Computed values

Within r²SCAN+D3(BJ)-ATM, Ag4InBi (space group F-43m, cubic) is found to have a heat of formation of 0.06 eV/atom.